First-principles data

Task: estimate the PBEsol result for a freestanding sheet of Mo3S5Te (+0.5% in-plane biaxial strain).
Answer: hole eff. mass (directional harmonic avg.) 0.647 m₀, E(ε) − E(0) 0.599 meV/atom and average in-plane stress (tensile positive) 0.776 N/m

Q: What does r2SCAN give for AlInZn3O6 [R3m, No. 160]?
A: The hole eff. mass (directional harmonic avg.) is 0.859 m₀.

Q: What does PBE give for PdLi2H4 [I4/mmm, No. 139]?
A: The hole eff. mass (directional harmonic avg.) is 1.230 m₀, the arithmetic mean of the Voigt and Reuss shear moduli is 12.28 GPa, the E_Hill is 32.01 GPa, the C11 is 77.86 GPa and the C12 is 4.27 GPa.

Task: estimate the revPBE+D3(BJ) result for Al5P3As2 [R3m].
Answer: hole eff. mass (directional harmonic avg.) 0.304 m₀

Task: estimate the r2SCAN result for InScY2N4 [P2/m, No. 10] ((001) in-plane biaxial strain of -2.4%).
Answer: hole eff. mass (directional harmonic avg.) 0.498 m₀

Task: estimate the r2SCAN+D3(BJ) result for W2SSeTe2 [P3m1] (-3% biaxial strain in the (0001) plane).
Answer: hole eff. mass (directional harmonic avg.) 1.199 m₀, E(ε) − E(0) 28.12 meV/atom and average in-plane stress (σ_xx + σ_yy)/2 (tensile > 0) -7.072 GPa

Q: What does PBE+D3(BJ) give for GaAlAs2 [P3m1] (at 2 GPa)?
A: The hole eff. mass (directional harmonic avg.) is 0.189 m₀.

Q: What does vdW-DF give for Ti2HfSr3O9 [P4/mmm, No. 123] (at p = 7.5 GPa) (remark: doubtful)?
A: The hole eff. mass (directional harmonic avg.) is 1.259 m₀.

Q: What does PBEsol give for CuNaH2Se2 [C2, No. 5]?
A: The hole eff. mass (directional harmonic avg.) is 1.143 m₀.

Task: estimate the PBE result for AlTaO4 [C2/m] (-1.2% biaxial strain in the (001) plane).
Answer: hole eff. mass (directional harmonic avg.) 2.738 m₀, E(ε) − E(0) 4.155 meV/atom and average in-plane stress (σ_xx + σ_yy)/2 (tensile > 0) -4.737 GPa

Task: estimate the LDA result for ScGe2SbTe5 [P3m1] (+1.2% biaxial strain in the (0001) plane) (remark: doubtful: the gap is so narrow that the bands may be inverted).
Answer: hole eff. mass (directional harmonic avg.) 0.070 m₀

Q: What does r2SCAN give for HfSiN2O [P2_1, No. 4]?
A: The hole eff. mass (directional harmonic avg.) is 3.062 m₀, the arithmetic mean of the Voigt and Reuss shear moduli is 44.78 GPa, the E_Hill is 114.6 GPa, the Poisson's ratio ν_H in the Hill approximation is 0.279 and the longitudinal sound velocity v_l (polycrystalline) is 5.216 km/s.

Task: estimate the PBEsol result for Ge2ZrTiO6 [P4/mmm, No. 123].
Answer: hole eff. mass (directional harmonic avg.) 1.506 m₀

Q: What does PW91 give for GeC2O6 [C222] (remark: doubtful)?
A: The hole eff. mass (directional harmonic avg.) is 2.251 m₀.

Task: estimate the r2SCAN result for SnGe7Si4 [Cm, No. 8] (remark: doubtful: the gap is so narrow that the bands may be inverted).
Answer: hole eff. mass (directional harmonic avg.) 0.130 m₀

Task: estimate the BLYP result for ZrHf3O8 [P-4m2, No. 115] ((100) in-plane biaxial strain of -1.6%) (remark: doubtful).
Answer: hole eff. mass (directional harmonic avg.) 1.826 m₀